Computed values

| compound | case | functional | remark | bond length C-H [Å] | bond length C-C [Å] | bond length C-Hf [Å] | height above the adsorbate-free surface's top heavy atom [Å] |
|---|---|---|---|---|---|---|---|
| silanol-terminated SiO₂ (α-cristobalite, (101) face) with 4.9 single ≡Si–OH sites per nm² | C atom (in C7H13HfN2; bonded to H, 2 C and Hf; one of 5 alike) of the adsorbed product of the step O-Hf(C5H5)(NMe2)2* + NH3 → O-Hf(C5H5)(NH2)(NMe2)* + HNMe2 (earlier: HfCp(NMe2)3 binds at O-H and loses NMe2 as HNMe2), coverage 0.61 per nm² | r2SCAN+rVV10 | the product may have lower forms | 1.08 | 1.42 | 2.47 | 2.4 |